Simulation summary

SCAN+rVV10 predicts that Ge1 Ru3 [No. 225] (in the Fe₃Ge lattice) has a total magnetic moment per atom of 0.36 Bohr magnetons per atom.